hexagonal gallium(III) nitride, scandium dopant on a gallium site complexed with an oxygen dopant on a nitrogen site, charge +1, atom: Sc with 3 N at 2.04 to 2.06 Å and 1 O at 2.08 Å, part of the defect by HSE06 ΔSCF on r²SCAN geometries (remark: such values missed their lab check, which had only other elements) => core-level Sc 2p binding-energy shift (relative to Sc on Ga's site at charge 0) 0.93 eV
monoclinic hafnia [P21/c], scandium dopant on a hafnium site complexed with a sulfur dopant on an oxygen site, charge +1, on the O site with 3 Hf at 2.04 to 2.14 Å, atom: Sc with 6 O at 2.02 to 2.29 Å and 1 S at 2.46 Å, part of the defect by PBEsol ΔSCF on r²SCAN geometries (remark: such values missed their lab check, which had only other elements) => core-level Sc 2p binding-energy shift (relative to Sc on Hf's site at charge -1) 0.15 eV
cubic Sc2O3 [Ia-3], Al on Sc's site next to a vacancy of O, charge +2, on the Sc site with 6 O at 2.08 to 2.16 Å, atom: Sc with 5 O at 1.97 to 2.10 Å, 2.3 Å from the defect by r²SCAN ΔSCF (remark: such values missed their lab check, which had only other elements) => core-level Sc 2p binding-energy shift (relative to the same site in the perfect crystal) 0.40 eV, core-level Sc 2p binding-energy shift (relative to the mean over Sc's sites in the perfect crystal) 0.47 eV, initial-state part of the Sc 2p shift (relative to the same site in the perfect crystal) 0.44 eV, final-state (screening) part of the Sc 2p shift (relative to the same site in the perfect crystal) -0.04 eV
monoclinic zirconium dioxide [P21/c], oxygen monovacancy complexed with a scandium dopant on a zirconium site, charge -1, on the O site with 4 Zr at 2.15 to 2.27 Å, atom: Sc with 6 O at 2.05 to 2.30 Å, part of the defect by r²SCAN ΔSCF (remark: such values missed their lab check, which had only other elements) => core-level Sc 2p binding-energy shift (relative to Sc on Zr's site at charge -1) -0.78 eV, initial-state part of the Sc 2p shift (relative to Sc on Zr's site at charge -1) -0.20 eV, final-state (screening) part of the Sc 2p shift (relative to Sc on Zr's site at charge -1) -0.58 eV